Computed values

r²SCAN predicts that tetragonal Re$_{2}$O$_{5}$N (space group #123) has a formation energy from the elements of -1.33 eV atom⁻¹. r²SCAN+rVV10 predicts that rhombohedral ThIr$_{3}$ (space group #166) has a total magnetic moment per atom of 0.00 μB per atom.